single chromium atom on the (110) face of rhodium | DFT-PBEsol | nearest Rh neighbor distance at the minimum-energy binding site 2.41 Å | vertical distance above the outermost atom of the clean surface, at the minimum-energy site 1.16 Å | atoms-in-molecules (AIM) charge at the lowest-energy site 0.70 e | absolute Hirshfeld spin moment of the adatom at its most stable site 3.05 Bohr magnetons